DFT results

Sn(NMe2)4/bare Ti(0001) (coverage 0.84 per nm², reacted: split into SnC2H6N (on Ti), C2H5N (on Ti), 3 × H (on Ti), C2H6N (on Ti) and C2H4N (on Ti), 3 Sn-N and 3 C-H bonds opened) was studied in rev-vdW-DF2 (remark: the program warned about an electronic state; may include a change of the slab's magnetic state), where its minimum Sn-Ti distance between adsorbate Sn and surface Ti equals 2.52 Å.